Simulation summary

Compound & Space group & Functional & Shear modulus [GPa] & Young's modulus [GPa] & expt. \\
\hline
Ag1 Cd1 Cu1 Si1 Te4 & I-4, no. 82 & r²SCAN & 19 & 50 & - \\
Gd3 Mg1 O1 & Pm-3m, no. 221 & r²SCAN & 39 & 98 & - \\
Ag2 Cd1 Ge1 S1 Te3 & Cm, no. 8 & r²SCAN+rVV10 & 14 & 38 & - \\
La7Rh3 & P63mc & PBEsol & 17 & 46 & - \\
TbScS3 & Pnma & r²SCAN & 39 & 101 & - \\
Hg1 Pb1 Rh3 S2 & R-3m, no. 166 & r²SCAN & 42 & 110 & - \\
As3 La2 S1 Y2 & Cmmm, no. 65 & r²SCAN & 49 & 122 & - \\
CrB-type SrSi & Cmcm, no. 63 & r²SCAN & 34 & 81 & - \\
As4 Be1 Cd1 Sn2 & I-4, no. 82 & r²SCAN+rVV10 & 34 & 87 & - \\
Li1 Mn1 O4 Ti1 & P4322, no. 95 & r²SCAN+U & 67 & 171 & - \\
Bi2 Co1 Lu6 & P-62m, no. 189 & PBEsol & 39 & 99 & - \\
alpha-BaCaAlF7 & - & r²SCAN & 30 & 80 & - \\
Cd1 Ga4 Mn1 S8 & P-4, no. 81 & r²SCAN+rVV10 & 24 & 61 & - \\
Nb1 O4 Zr1 & C2/m, no. 12 & r²SCAN+rVV10 & 49 & 135 & - \\
C4 Mo1 Zr4 & I4/m, no. 87 & r²SCAN & 140 & 342 & - \\
As4 Se3 & Pnma, no. 62 & r²SCAN+D4 & 6 & 14 & - \\
As2 Cu3 Sr1 & C2/m, no. 12 & r²SCAN & 35 & 89 & - \\
Ho5 S5 Si1 & Cm, no. 8 & r²SCAN & 50 & 122 & - \\
Hf5C4N & R-3m & r²SCAN & 200 & 474 & - \\
Pd5ZnP & P4/mmm & r²SCAN & 61 & 163 & - \\
perovskite CdSnO3 & - & r²SCAN+rVV10 & 84 & 220 & - \\
La2 Pt1 & R-3m, no. 166 & r²SCAN & 11 & 28 & - \\
As2Se3 & C2/m & r²SCAN+rVV10 & 20 & 49 & As2Se3 (amorphous): shear modulus = 7.1 GPa (ultrasonic sound velocity); As2Se3 (amorphous, glass): Young's modulus = 18.3 GPa \\
Dy1 P2 Pt8 & C2/m, no. 12 & r²SCAN & 53 & 146 & - \\
Mn1 Na2 O4 Si1 & Pc, no. 7 & r²SCAN & 29 & 78 & - \\
C3 Hf4 Pd1 & R-3m, no. 166 & r²SCAN+rVV10 & 109 & 277 & - \\
BaTi(PO4)2 & C2/m & r²SCAN+U & 46 & 112 & - \\
MgHg2ZnS4 & I-4 & r²SCAN+rVV10 & 19 & 53 & - \\
hexagonal Sb2Te & P-3m1, no. 164 & r²SCAN+rVV10 & 23 & 58 & - \\
Rh2O3(II)-type In2O3 & - & r²SCAN & 75 & 198 & In2O3 (phase not stated): Young's modulus = 160.03 GPa (film, 298 K, crystallised by plasma bombardment at -800 V bias, on glass, 30 nm indentation depth, nanoindentation) \\
Ba7 In3 O2 & Cmmm, no. 65 & r²SCAN+rVV10 & 19 & 48 & - \\
C3 Ti2 W2 & C2/m, no. 12 & r²SCAN & 166 & 411 & - \\